First-principles data

rev-vdW-DF2 gives Mo(CH3NCH2)(N(CH3)2) adsorbed on Si-terminated Mo3Si(110) precovered with 14.8 Si per nm² (1.35 nm² cell) (remark: the surface itself rearranges; the layer has a lower arrangement that the search missed) a net atoms-in-molecules (AIM) charge of the adsorbate of -0.95 e, an adsorption-induced work function shift Δφ of -0.75 eV and a wavenumber of the stiffest harmonic adsorbate mode of 3038 1/cm.
r2SCAN+rVV10 predicts that single-layer TiOCl2 with the NbOI2-type structure (optimized from a polar starting geometry) (remark: another form is lower than the polar one) has a repeat distance along the metal-oxygen chains of 3.747 Å, a lattice constant along the halide-bridged axis of 6.940 Å and a metal–metal dimerization (long minus short M–M distance across the halogen bridges) of 0.000 Å.
DFT-r2SCAN predicts that an O atom (bonded to 3 In and 1 Ga; 2.81 Å from the defect) at an O vacancy (charge 0; the missing O was bonded to 2 In, 1 Ga and 1 Zn; nearest metals Zn at 1.5 Å, Ga at 1.6 Å, In at 2.7 Å, In at 2.7 Å and Zn at 3.2 Å) in In-Ga-Zn oxide (amorphous, 2:1:2 metal atomic ratio) (remark: such values missed their lab check; a learned potential made the glass) has a ¹⁷O NMR quadrupolar coupling parameter C_Q of -1.16 MHz and a quadrupolar asymmetry of 0.68.
HISS gives Sc on La's site in hexagonal La2O3 (P-3m1) (net spin 1 μB at charge +1 and 0 μB at charge 0) (remark: such values missed their lab check) an E_rel (q = +1, from the q = 0 geometry) of 1.10 eV, a SHR in charge state +1, from the geometry of charge state 0 of 39, an effective vibrational quantum ħΩ at charge +1 along the generalized coordinate Q between charge states +1 and 0 of 24 meV, an E_rel (q = 0, from the q = +1 geometry) of 1.19 eV, a SHR in charge state 0, from the geometry of charge state +1 of 40 and an effective vibrational quantum ħΩ at charge 0 along the generalized coordinate Q between charge states +1 and 0 of 25 meV.
RPBE on rescaled r2SCAN geometries predicts that an extra O atom in amorphous Ru72B28 (in one cell, at the highest saddle of the easiest endless path, with nearby atoms B 1.41, Ru 2.00, Ru 2.13, Ru 2.33, Ru 2.45 Å away, without zero-point energy) (remark: not checked against measurements; a most stable site has a host atom moved to another place, and a lower one may have been missed; an unconverged hop may be higher; for H in metallic glasses such barriers are mostly above the measured ones; a learned potential made the glass) has a diffusion energy barrier of 1.78 eV.
G0W0@ωB97X-D3(BJ)//ωB97X-D3(BJ) predicts that gaseous IrMe3 (name: trimethyliridium) (remark: not checked against measurements) has a binding energy of occupied level 1, counted from the highest, with levels of like energy grouped of 7.7 eV, a binding energy of occupied level 2, counted from the highest, with levels of like energy grouped of 8.0 eV, a binding energy of occupied level 3, counted from the highest, with levels of like energy grouped of 11.3 eV, a binding energy of occupied level 4, counted from the highest, with levels of like energy grouped of 11.4 eV, a binding energy of occupied level 5, counted from the highest, with levels of like energy grouped of 13.7 eV and a binding energy of occupied level 6, counted from the highest, with levels of like energy grouped of 14.3 eV.
DFT-PBEsol gives wz-ZnO with a cation-site Ca concentration of 25% ((0001) film, in-plane biaxial strain +3%, a single quasi-random Zn36Ca12O48 configuration) (remark: not checked against measurements) a kt^2 of 24.5 %.
optB88-vdW//rev-vdW-DF2 predicts that the reaction AlH(CH3)2* → AlH(CH3)* + CH3* on Al-terminated θ-CuAl2(001) precovered with 2.2 dmap per nm² (1.83 nm² cell, dmap: 1-dimethylamino-2-propoxide) (remark: the same calculation in rev-vdW-DF2 missed its lab check on clean surfaces' barriers; the surface itself rearranges; the layer rearranges into a higher form than its reference, and a lower one may exist) has a reverse barrier height, Eb,rev, from products at infinite separation on the surface of 1.07 eV and an apparent activation energy relative to the gas-phase reactant of -0.61 eV.
DFT-r2SCAN predicts that an O atom (bonded to 1 Ga and 2 Zn; to 2 Ga and 1 Zn without the defect; 3.95 Å from the defect) at an O vacancy (charge +2; the missing O was bonded to 3 Ga; nearest metals Ga at 1.7 Å, Ga at 1.9 Å, Ga at 2.5 Å, Ga at 3.3 Å and Zn at 3.3 Å) in amorphous gallium zinc oxide with an atomic Ga:Zn ratio of 2:1 (remark: such values missed their lab check; a learned potential made the glass; includes a lasting rearrangement of the glass) has a ¹⁷O NMR quadrupolar coupling parameter C_Q of 5.77 MHz and a quadrupolar asymmetry of 0.61.
r2SCAN+rVV10//rev-vdW-DF2 gives Rh(CH2CHCH2)3 on CO-precovered Rh(211) (7.3 CO/nm²) (in-plane cell area 1.78 nm²) (remark: the same calculation in rev-vdW-DF2 missed its lab check on clean surfaces; an adsorbed state may be short-lived; the slab's lower magnetic state isn't used) an adsorption energy E_ads (negative = bound) of -3.25 eV.
DFT-PBEsol gives CoFe (Pm-3m) (in shear on (110) along [001], other stresses relaxed) (remark: past the first instability in PBEsol) a Co-Fe bond length (most elongated bond of this type) under a shear strain of 21% of 2.745 Å, a Co-Fe bond length (most elongated bond of this type) under a shear strain of 24.5% of 2.803 Å, a Co-Fe bond length (most elongated bond of this type) under a shear strain of 28% of 2.861 Å and a Co-Fe bond length (most elongated bond of this type) under a shear strain of 31.5% of 2.916 Å.
harmonic transition-state theory on rev-vdW-DF2 predicts that the reaction Ru(acac)2(CO)2* → Ru(acac)2(CO)* + CO* on Ru(0001) precovered with 5.0 CH3 per nm² (1.59 nm² cell, acac: acetylacetonate) (remark: this method missed its lab check on clean surfaces' barriers; may be too fast, as any rise to the separated fragments isn't counted) has a log10(kf/s⁻¹) at 200 °C of 10.3, a log10(kf/s⁻¹) at 300 °C of 10.7 and a log10(kf/s⁻¹) at 400 °C of 11.0.
DFT-PBEsol predicts that hexagonal BN (No. 186) (B4 structure, tensile axis ∥ [2-1-10], uniaxial stress state) (remark: not checked against measurements; in r2SCAN an instability sets in before the peak) has an engineering strain at the peak of the tensile stress–strain curve of 25 %.
ωB97M-V/SMD//B3LYP-D4 gives the intermediate in the aqueous cleavage of the Si-N bond of SiF2-NH in the ring SiF2NH(SiH2NH) (a cluster model of silicon nitride) by OH⁻ (3 further explicit waters, etchant at 1 mol/L, associative path; at this point: adduct) a Si-N WBO (bond to leaving group) of 0.54, an IAO charge on the central Si atom of 1.87 e, an intrinsic atomic orbital (IAO) charge of the departing nitrogen of -1.18 e and a Si-O Wiberg bond order (new bond) of 0.70.
ωB97M-V/SMD//B3LYP-D4 predicts that NH3-assisted hydrolysis of the Ge–Ge bond in the germanium cluster model Ge(GeH3)2(OH)-GeH3 in aqueous solution (1 M etchant, 3 more waters treated explicitly, associative channel) (remark: this method missed its lab check; ωB97M-V's barriers for Ge and SiGe are far above those from measured etch rates) has a gas-phase ΔEel part of the activation Gibbs energy at 25 °C of 77.5 kJ mol⁻¹, a continuum solvation contribution to the Gibbs energy of activation at 25 °C of -13.6 kJ mol⁻¹, a zero-point correction to the Gibbs free energy barrier at 25 °C of -3.9 kJ mol⁻¹, a thermal contribution to the activation enthalpy (excluding zero-point energy) at 25 °C of -2.6 kJ mol⁻¹ and an entropic component of the activation free energy (−TΔS, 25 °C) of 60.5 kJ mol⁻¹.
LAK on r2SCAN geometries predicts that an O atom (bonded to 1 Ga and 2 Zn; 2.82 Å from the defect) at an O vacancy with one H 2.8 Å away (charge -1; as H on metal; the missing O was bonded to 2 In, 1 Ga and 1 Zn; the metals nearest to the vacant site are In at 1.5 Å, In at 2.1 Å, Zn at 2.2 Å, Ga at 2.2 Å and Ga at 3.4 Å) in In-Ga-Zn oxide (amorphous, 3:1:2 metal atomic ratio) (remark: such values missed their lab check; a learned potential made the glass; metals trap two of the electrons, and in HSE06 such forms are almost never as stable as charge +1) has a ¹⁷O NMR quadrupolar coupling parameter C_Q of 4.74 MHz.